Simulation summary

[RPBE on r²SCAN geometries] NbC (Fm3̄m, No. 225), cobalt on the carbon site (remark: not checked against measurements; the ideal crystal is unstable in this method): heat of solution of cobalt (references: bulk Co, diamond-phase carbon) = 2.51 eV
[harmonic transition-state theory on optB88-vdW//rev-vdW-DF2] step in which surface-bound Al(N(CH₃)₂)2 and ScI₃ react to leave Al(N(CH₃)₂)2I and ScI₂ bound to the (111) face of Al₃Sc terminated by aluminum and scandium (remark: the same calculation in rev-vdW-DF2 missed its lab check on barriers): log10 of the forward rate constant in site⁻¹ s⁻¹ at 200 °C and unit coverages = 1.5, log10 of the forward rate constant in site⁻¹ s⁻¹ at 300 °C and unit coverages = 3.3, log10 of the forward rate constant in site⁻¹ s⁻¹ at 400 °C and unit coverages = 4.5, log10(k_rev/s⁻¹) at 300 °C, per site at unit coverages = 12.3
[optB88-vdW//rev-vdW-DF2] Ni/Si-terminated NiSi(111) with adsorbed SiH₂N(CH₃)₂ (remark: the same calculation in rev-vdW-DF2 missed its lab check): E_f (vs. CH₄(g), NH₃(g), SiH₄(g), H₂(g)) = -0.12 eV
[ωB97M-V/SMD//B3LYP-D4] oxidation of the Si-Si bond in the silicon cluster model Si(SiH₃)₂(OH)-SiH₃ by H₂O₂ in aqueous solution, 1 further explicit water, etchant at 1 mol/L, an alternative to the lowest path found, one-step oxidation (remark: this method missed its lab check; probably too high, as this functional overestimates saddles with a long O-O bond): Gibbs free energy barrier at 25 °C (largest rise from the reactants or any preceding minimum) = 136.7 kJ/mol
[HISS] 4H-SiC (P6₃mc, No. 186), technetium on the silicon site, at the k site of Si, total magnetic moment 2 μ_B for q = +1 and 1 μ_B for q = 0 (remark: this method missed its lab check): (+/0) charge transition level above the VBM = 1.83 eV, (+/0) charge transition level below the CBM = 1.85 eV
[GGA-PBEsol] CdNi₃N (Pm3̄m, No. 221), structure optimized with r2SCAN: mean Fermi velocity vF = 3.20 ×10⁵ m/s
[HSE06 on r²SCAN+rVV10 geometries] rutile TiO2 with 1 Al for Ti and 1 F for O in 8 formula units, lowest arrangement found, (001) film at +2% biaxial strain, space group Cm (remark: not checked against measurements): theoretical energy gap = 3.69 eV
[HISS] N_O in amorphous In-Ga oxide (In:Ga = 3:1), on a threefold O site with In neighbors at 2.06, 2.07 and 2.10 Å in the pristine host, Fermi energy at the conduction band edge, with respect to ½N₂ and ½O₂ (remark: a learned potential made the glass; not checked against measurements, and a related check on crystals missed; one site in one model): formation energy of the defect in the +1 charge state = 5.62 eV, formation energy of the defect in the -1 charge state = 4.80 eV